Computed values

Task: estimate the PBEsol result for FeCo2Pd in P4/mmm.
Answer: formation energy 0.04 eV/atom

Q: What does PBEsol give for Ca2ScNbO6 in P4/mmm?
A: The formation energy is -3.06 eV/atom.

Q: What does SevenNet-l3i5+D3(BJ) (machine-learned potential) give for LaLuAl2O6 in R32?
A: The formation energy is -3.40 eV/atom.

Task: estimate the MACE-MPA-0 (machine-learned potential) result for Cd3MnAs2I2 in P3m1.
Answer: formation energy -0.23 eV/atom

Task: estimate the PBE+U result for Ag2CrNiO4 in C2/c.
Answer: formation energy -1.26 eV/atom

Task: estimate the PBEsol result for CoVSi2 in Pmmm.
Answer: formation energy -0.44 eV/atom

Task: estimate the PBE result for CuZn4O5 in R3m.
Answer: formation energy -1.21 eV/atom

Task: estimate the PBE result for CaCo2O4 in Pmmn.
Answer: formation energy -1.65 eV/atom

Task: estimate the PW91 result for La2MnCoSi2 in P-4m2 (remark: doubtful: it includes the strain energy of another functional's geometry).
Answer: formation energy -0.55 eV/atom

Q: What does PET-MAD-S 1.6 (machine-learned potential) give for ZrPtSe4 in C2/m (remark: doubtful: it includes the strain energy of another functional's geometry)?
A: The formation energy is -0.90 eV/atom.

Q: What does PBE give for Li2HfVO4 in P4/mmm (remark: doubtful: it includes the strain energy of another functional's geometry)?
A: The formation energy is -2.43 eV/atom.

Q: What does PET-OMat-S (machine-learned potential) give for MoCrAs4 in P2?
A: The formation energy is -0.05 eV/atom.

Task: estimate the PBE result for Cu2AuSn in Fm-3m.
Answer: formation energy 0.01 eV/atom

Task: estimate the SevenNet-l3i5 (machine-learned potential) result for ZnSnPSb in I212121.
Answer: formation energy -0.13 eV/atom

Q: What does PBEsol give for rock salt HgS?
A: The formation energy is -0.06 eV/atom.
In the lab, HgS (phase not stated) shows a formation enthalpy of -58.2 kJ/mol (298 K).

Q: What does PBEsol give for Ru5Co3Al8 in Pmmm?
A: The formation energy is -0.63 eV/atom.

Task: estimate the PBE+D3(BJ) result for AgGaSSe in R3m.
Answer: formation energy -0.02 eV/atom

Q: What does PET-OMat-S (machine-learned potential) give for Zr3Ti3C4 in P3m1?
A: The formation energy is -0.69 eV/atom.

Q: What does PBEsol give for AgCu2Ti in F-43m?
A: The formation energy is 0.06 eV/atom.

Q: What does PBEsol give for Rb2HgBiF6 in Fm-3m?
A: The formation energy is -2.20 eV/atom.

Task: estimate the PBE result for GaAlO3 in Pm-3m.
Answer: formation energy -1.53 eV/atom

Q: What does PET-OMat-S (machine-learned potential) give for TaVN2 in P-6m2?
A: The formation energy is -1.16 eV/atom.

Task: estimate the PBE+U result for NaCoF3 in Pnma.
Answer: formation energy -2.63 eV/atom

Q: What does PET-OMAD-S (machine-learned potential) give for ZrTa2N3 in P-3m1?
A: The formation energy is -1.40 eV/atom.

Q: What does PBEsol give for ordered Sn0.5Si0.5O2 in R-3m?
A: The formation energy is -2.05 eV/atom.

Task: estimate the LDA result for HfSiC2 in P3m1 (remark: doubtful: it includes the strain energy of another functional's geometry).
Answer: formation energy -0.05 eV/atom

Task: estimate the vdW-DF-C09 result for TaCoAl2 in I-4m2 (remark: doubtful: it includes the strain energy of another functional's geometry).
Answer: formation energy -0.19 eV/atom

Task: estimate the PBEsol result for HfTi2NiSi4 in Pm.
Answer: formation energy -0.63 eV/atom

Task: estimate the LDA result for Ta4NbW3C4 in Pm (remark: doubtful: it includes the strain energy of another functional's geometry).
Answer: formation energy -0.44 eV/atom

Q: What does revPBE give for NaBa2LaTi4O12 in P4/mmm (remark: doubtful: it includes the strain energy of another functional's geometry)?
A: The formation energy is -2.86 eV/atom.

Task: estimate the PBE result for LaNi2GaSi in I4mm.
Answer: formation energy -0.66 eV/atom

Task: estimate the PBEsol result for Hf2Ta2NbC5 in R-3m.
Answer: formation energy -0.83 eV/atom